Simulation summary

compound	symmetry	method	K0 [GPa]
Mg₄TeSe₃	R3m	r2SCAN+rVV10	47